Computed values

[DFT (r2SCAN)] Ni adatom on Ni/Si-terminated fluorite NiSi2(331), most stable termination, unreconstructed (remark: not checked against measurements; a lower path may exist; this ideal face wouldn't be stable in equilibrium): jump attempt frequency across [1̄10] in Vineyard's harmonic transition state theory = 17 THz, absolute value of the imaginary vibrational frequency at the transition state, across [1̄10] = 3.1 THz
[PBEsol (partly with r2SCAN force constants) + T-matrix and Boltzmann transport] beta-Ga2O3 (C2/m), Hf on Ga's site, octahedral Ga site, charge +1, no free-carrier scattering, 1e20 defects/cm³ (remark: the same calculation in r2SCAN missed its lab check on dopants that give free carriers): mean phonon-defect scattering rate at 1.5 THz (mass perturbation only) = 1.9 ns⁻¹, mean phonon-defect scattering rate at 2 THz (mass perturbation only) = 11 ns⁻¹, mean phonon-defect scattering rate at 3 THz (mass perturbation only) = 71 ns⁻¹, mean phonon-defect scattering rate at 4 THz (mass perturbation only) = 48 ns⁻¹, mean phonon-defect scattering rate at 6 THz (mass perturbation only) = 21 ns⁻¹
[r2SCAN+rVV10] polar orthorhombic (Pca21) Hf0.5Zr0.5O2, (111) film at 0% biaxial strain, one quasi-random Hf16Zr16O64 cell, uniform polarization reversal with the polar and spacer layers swapping roles: mean distance moved by the anions relative to the cations = 0.574 Å, Z* of an anion averaged over its travel = -1.96 e
[harmonic transition-state theory on optB88-vdW//rev-vdW-DF2] MoOCl₄(ads) → MoOCl₃(ads) + Cl(ads) on tetragonal MoSi₂(112) (Si termination, Si precoverage 16.9 nm⁻²), periodic surface cell of 1.24 square nanometres (remark: the same calculation in rev-vdW-DF2 missed its lab check on clean surfaces' barriers; the layer has a lower arrangement that the search missed; the saddle has no imaginary mode on a rigid slab; the surface itself rearranges; counts from the reactant's rearranged layer; the saddle is mainly another motion than the bond's breaking; may be too fast, as any rise to the separated fragments isn't counted): reactive sticking coefficient at 300 °C (log10) = 0.0
[hybrid DFT (HSE06)] rhombohedral InSe, interstitial tungsten atom: closest tungsten–selenium distance, charge state +3 = 2.67 Å, closest tungsten–selenium distance, charge state 0 = 2.47 Å, closest tungsten–indium distance, charge state -1 = 2.73 Å
[PBEsol on r2SCAN geometries] SiGe (F4̄3m, no. 216), recoil event initiated on the silicon sublattice, primary knock-on atom with 4 bonds to Ge, initial kinetic energy 11.9 eV, directed along [0.27 -0.77 1], 48° from head-on with a bonded neighbor, aimed 1.0 Å wide of the Si atom 3.8 Å ahead, one 144-atom simulation at 0 K (remark: not checked against measurements): stored energy of the relaxed damage = 5.49 eV
[ωB97M-V without VV10//ωB97X-D3(BJ)] gaseous Ru(CO)(N2), name: carbonyl(dinitrogen)ruthenium (remark: not checked against measurements): static isotropic electronic polarizability α_iso = 11.6 Å^3
[HSE06 on r2SCAN geometries] amorphous InGaZnO₄ with a low mass density of 5.24 g cm⁻³, In atom (neighbours O at 2.04, 2.13, 2.14, 2.18 and 2.30 Å; nearest metal Zn at 3.14 Å; 3.21 Å from the defect) at interstitial H (charge +1; as a hydroxyl; nearest metals Zn at 2.5 Å, Zn at 2.6 Å, Zn at 2.6 Å, In at 2.7 Å and In at 3.2 Å) (remark: such values missed their lab check, which had only other elements; a learned potential made the glass; includes a lasting rearrangement of the glass): ¹¹⁵In quadrupole coupling C_Q (eQV_zz/h) = 157 MHz, asymmetry parameter η of the electric field gradient tensor = 0.79
[DFT (r2SCAN)] diamond cubic Si (Fd3̄m, no. 227), complex formed by substitutional sulfur and an interstitial hydrogen atom, charge +1, C3v symmetry, atom: the defect's H, with 1 Si as neighbours: on-site force constant along the stiffest axis (all other atoms fixed) = 14.1 eV/Å², self-force constant along the middle principal axis with the rest of the lattice frozen = 2.33 eV/Å², self-force constant along the softest principal axis with the rest of the lattice frozen = 2.28 eV/Å², ΔZPE (H − D, harmonic approximation) = 63 meV
[DFT (r2SCAN)] Ta (Im3̄m, no. 229), free-standing (110) slab, 0.94 nm thick,, 4-layer slab (remark: not checked against measurements): energy per atom relative to the bulk crystal at 0 K = 0.611 eV/atom, excess energy normalized by the nominal surface area at 0 K = 2.53 J m⁻²
[rev-vdW-DF2] the reaction MoO(N(CH3)2)* → Mo(N(CH3)2)* + O* on Mo(321) (remark: this method puts whole depositions too far uphill): energy change of the surface reaction, each species adsorbed on its own = 0.08 eV
[transition-state theory on ωB97M-V//r2SCAN+rVV10] amorphous SiO₂ with 4.1 OH/nm², reaction O-[C3H9Si]* + HfI4 → O-HfI3* + [C3H9Si]I at a full inhibitor layer of (dimethylamino)trimethylsilane (bound by SiMe3(NMe2) + H* → SiC3H9* + C2H7N; 2.8 per nm²), less one molecule per cell,, surface cell area 1.45 nm², p = 10 Pa (remark: not checked against measurements; an unconfirmed saddle; one patch of a glass that a learned potential made; the slab has a lower form; with estimated vibrations): decadic logarithm of the rate coefficient in s⁻¹ for reaction out of the adsorbed state at 250 °C = -8.0
[transition-state theory on r2SCAN+rVV10] TiO₂ in non-crystalline form, reaction Ti-O + H2O → Ti-OH + H-O of one molecule with one Ti-O bond, one typical bond, r = 1.92 Å, θ(Ti–O–Ti) = 97°/155° to it, nearest neighbors of attacked Ti: 6 O, of leaving O: 3 Ti (remark: not checked against measurements; a learned potential made the glass; other bonds change too; rough, as the saddle's unstable mode wasn't resolved; the attacked bond doesn't fully break; a higher saddle may lie on the way; no tunnelling or back reaction): common logarithm of the preexponential factor A in s⁻¹ (T = 25 °C, zero-point contribution included) = 13.5, common logarithm of the preexponential factor A in s⁻¹ (T = 400 °C, zero-point contribution included) = 13.3, common logarithm of the preexponential factor A in s⁻¹ (T = 900 °C, zero-point contribution included) = 13.3
[r2SCAN+rVV10] RuCpEt(CO)2 adsorbed on hydroxylated α-Al2O3(0001), with 15.3 bridging OH per nm², adsorbed without dissociation, 0.73/nm² (remark: not checked against measurements): E_ads (negative for stable adsorption) = -0.85 eV
[rev-vdW-DF2] loss of one H atom from adsorbed CH₃CH₂CH₂N(CH₃)CH₃ to the surface, forming CH₃CHCH₂N(CH₃)CH₃* and H*, on Al-terminated CuAl₂(001) (θ phase): r(C···H) of the scissile bond in the transition structure = 1.56 Å, rigid-slab imaginary frequency at the first-order saddle point, given as a positive number = 1137 1/cm, net QTAIM charge on the adsorbate in the transition state = -1.06 e, ZPE(TS) − ZPE(reactant state) = -0.19 eV
[r2SCAN with HSE06 band edges] B-Nb2O5 (C2/c), Cr on Nb's site, in the growth that favours it most, with chemical potentials relative to the elements of -4.59 eV for Cr and -7.36 eV for Nb (remark: not checked against measurements): defect formation energy at the valence band maximum (q = +1) = -0.12 eV, defect formation energy at the valence band maximum (q = 0) = 1.69 eV, defect formation energy at the valence band maximum (q = -1) = 3.93 eV, defect formation energy at the valence band maximum (q = -2) = 6.21 eV, formation energy with the Fermi level at midgap = 1.69 eV
[CCSD(T)//ωB97X-D3(BJ)] gas-phase DEA reaction CFClBr + e⁻ → CFCl + Br⁻ (remark: not checked against measurements): minimum energy thermochemically required for the reaction at 0 K = -1.49 eV
[PBEsol ΔSCF on r2SCAN geometries] Si2N2O (Cmc21), B on Si's site next to F on O's site, charge 0, atom: F with 1 Si at 1.61 Å, part of the defect (remark: such values missed their lab check, which had only other elements): ΔEB(F 1s) relative to F_O (q = +1) = -2.76 eV
[DFT (r2SCAN)] amorphous gallium zinc oxide with an atomic Ga:Zn ratio of 1:1, Zn atom (bonded to 3 O and 1 H; to 4 O without the defect; 1.75 Å from the defect) at an O vacancy holding one H (charge +1; as H on metal; the missing O was bonded to 2 Ga and 2 Zn; nearest metals Zn at 1.6 Å, Zn at 1.9 Å, Ga at 3.1 Å, Zn at 3.1 Å and Ga at 3.2 Å) (remark: not checked against measurements; a learned potential made the glass; includes a lasting rearrangement of the glass; without the cell's charged background, about 0.2 eV higher per unit of positive charge; with the core hole its sign may differ): initial-state ΔBE(Zn 1s) vs. the Zn mean in the defect-free film = 0.64 eV, initial-state Zn 1s core-level binding energy shift relative to the same atom in the defect-free structure = 0.26 eV
[r2SCAN+rVV10] O-covered TiN(111) (1 ML O in the sites the next N layer would occupy), 1/3 of the O carrying H, MoCl5 adsorbed, 0.93 nm² periodic slab model (remark: includes a rearrangement of the surface): shortest adsorbate–surface Mo–H distance (Mo of the adsorbate, H of the surface) = 1.74 Å, shortest adsorbate–surface Cl–Ti distance (Cl of the adsorbate, Ti of the surface) = 2.39 Å, shortest adsorbate–surface Cl–H distance (Cl of the adsorbate, H of the surface) = 2.19 Å, relative lengthening of the molecule's most elongated Mo-Cl bond upon adsorption = 15 %, net QTAIM (Bader) charge of the adsorbed species = -0.86 e
[ωB97M(2)//PBE0-D3(BJ)] the gas-phase reaction cyclo[C(CH(CH3)2)CH2CH2CH(CH3)CH2CH] → cyclo[C(C(CH2)(CH3))CH2CH2CH(CH3)CH2CH] + H2 (remark: not checked against measurements): enthalpy of reaction at 298 K = 113.4 kJ mol⁻¹
[PBE0-D3(BJ)//ωB97X-D3(BJ)] the gas-phase dissociative electron attachment e⁻ + YCl → Y + Cl⁻ (remark: not checked against measurements; an atom's spin-orbit lowering may be too small): minimum energy thermochemically required for the reaction at 0 K = 1.60 eV
[r2SCAN+rVV10] polar orthorhombic (Pca21) ZrO2 with Al on 6.25% of the cation sites, Gd on 6.25% of the cation sites and compensating vacancies on 3.12% of the O sites, stress-free, one quasi-random Zr28Al2Gd2O62 cell (remark: a more distorted form of the stress-free polar phase is lower): average AIM (Bader) charge of Al = 2.58 e, average AIM (Bader) charge of Zr = 2.68 e, average AIM (Bader) charge of Gd = 2.19 e, average AIM (Bader) charge of O = -1.36 e
[DFT (r2SCAN)] amorphous In-Ga-Zn oxide (In:Ga:Zn = 5:1:6), O atom (bonded to 3 In and 1 Zn; 3.30 Å from the defect) at interstitial H (charge +1; as a hydroxyl; nearest metals Zn at 2.6 Å, In at 2.7 Å, In at 2.7 Å, In at 2.9 Å and Zn at 2.9 Å) (remark: not checked against measurements; a learned potential made the glass; without the cell's charged background, about 0.2 eV higher per unit of positive charge; with the core hole its sign may differ): initial-state ΔBE(O 1s) vs. the O mean in the defect-free film = 0.46 eV, initial-state O 1s core-level binding energy shift relative to the same atom in the defect-free structure = 0.06 eV
[DFT (r2SCAN)] AlN (P6₃mc, no. 186), periodically ordered alloy containing 1 C_N per 8 N lattice sites, wurtzite structure, neutral Al8N7C cell of symmetry Cm, in shear on (10-10) along [-12-10], other stresses relaxed (remark: the cell distorts with no load, and only one orientation of that was followed): μ_tot per 16-atom cell (shear strain γ = 0%) = 1 μB, μ_tot per 16-atom cell (shear strain γ = 1.4%) = 1 μB, μ_tot per 16-atom cell (shear strain γ = 3.5%) = 1 μB, μ_tot per 16-atom cell (shear strain γ = 7%) = 1 μB, μ_tot per 16-atom cell (shear strain γ = 10.5%) = 1 μB, μ_tot per 16-atom cell (shear strain γ = 14%) = 1 μB
[DD-PBE0 on HSE06 geometries] diamond-cubic Ge (Fd3̄m, no. 227), divacancy, at the measured lattice, charge -2, spin 1, about C2h symmetry, nucleus: Ge with 4 Ge at 2.45 to 2.46 Å, 6.71 Å from the atom with the most spin, mean of 2 alike (remark: the ground state is unsure; probably depends on the cell's size; the isotropic part lacks core polarization): ⁷³Ge isotropic HF parameter a = -5.21 MHz, anisotropic ⁷³Ge hyperfine coupling constant b (A∥ = a + 2b) = -0.24 MHz
[r2SCAN+rVV10] vacuum-separated Hf₀.₅Zr₀.₅O₂ (100) slab containing 6 cation planes and constructed from the non-centrosymmetric orthorhombic structure (space group Pca2_1), polar axis c, Hf and Zr in alternate planes, 1×2 cell, bare, doped with 2 La for Hf and 1 O vacancy per 51 Å² cell, dopants in the outermost cation layer at the face with the lower vacuum level before doping (remark: this method missed its lab check; the doped film is only metastable; the doped film is only metastable with the dopants in the middle): La segregation energy with respect to the middle of the slab (negative values favour segregation) = -1.372 eV per La
[optB88-vdW//rev-vdW-DF2] the reaction SiH3CH3* → CH3* + SiH3* on Ru/Si-terminated CsCl-type RuSi(110) (remark: the same calculation in rev-vdW-DF2 missed its lab check; it probably has a faster way to split): activation barrier relative to the adsorbed reactant = 1.36 eV, apparent activation energy relative to the gas-phase reactant = -0.11 eV
[transition-state theory on HSE06-D3(BJ)//r2SCAN+rVV10] amorphous Si3N4 with 4.3 NH2 and 4.3 NH per nm², reaction NH2* + butanal → N=C4H8* + H2O, 1.16 nm² cell, gas at 10 Pa (remark: r2SCAN+rVV10 missed its lab check on sticking probabilities; its edge-sharing tetrahedra may be unusually reactive; one patch of a glass that a learned potential made; the slab has a lower form; with estimated vibrations): base-10 logarithm of the per-site net rate in s⁻¹ at 150 °C, assuming no competing reactions = -11.1, base-10 logarithm of the per-site net rate in s⁻¹ at 250 °C, assuming no competing reactions = -9.3, base-10 logarithm of the per-site net rate in s⁻¹ at 350 °C, assuming no competing reactions = -8.1, base-10 logarithm of the per-site net rate in s⁻¹ at 450 °C, assuming no competing reactions = -7.1
[hybrid DFT (HSE06)] monoclinic HfO₂, complex formed by a magnesium-on-hafnium substitution and a nitrogen-on-oxygen substitution, charge +2, spin 1/2, on the O site with 3 Hf at a mean 2.08 Å, about C1 symmetry, nucleus: N with 2 O at 1.31 to 1.36 Å, 1 Mg at 2.03 Å and 1 Hf at 2.61 Å, part of the defect and with the most spin: ¹⁴N A-tensor eigenvalue of smallest magnitude = -4.41 MHz, ¹⁴N principal hyperfine coupling constant (middle by magnitude) = -6.46 MHz, ¹⁴N hyperfine A-tensor eigenvalue with the largest absolute value = 98.7 MHz, core-polarization correction to the ¹⁴N Fermi-contact hyperfine coupling = -33.7 MHz
[r2SCAN ΔSCF] zinc-blende GaAs, complex formed by a nitrogen-on-arsenic substitution and a silicon-on-arsenic substitution, charge -1, atom: Si with 4 Ga at 2.37 to 2.42 Å, part of the defect (remark: such values missed their lab check; one k-point can split like atoms by about 0.3 eV; the frozen core may make Si's shifts 10 to 20% too large): ΔEB(Si 2p) relative to Si_Ga (q = +1) = -2.94 eV, initial-state Si 2p binding-energy shift with respect to the Si_Ga defect with charge +1 = -2.85 eV, Si 2p XPS shift due to final-state effects (referenced to silicon substituting for gallium in the +1 charge state) = -0.09 eV
[harmonic transition-state theory on RPBE//rev-vdW-DF2] the reaction SiH2I* → SiHI* + H* on Si-terminated ZrSi2(021) (axes c < a < b): log10 of the forward rate coefficient in s⁻¹ at 200 °C = 8.0, log10 of the forward rate coefficient in s⁻¹ at 300 °C = 8.8, log10 of the forward rate coefficient in s⁻¹ at 400 °C = 9.4, log10 of the reverse rate coefficient in s⁻¹ per surface site at 300 °C, for unit coverages of the reacting species = 5.4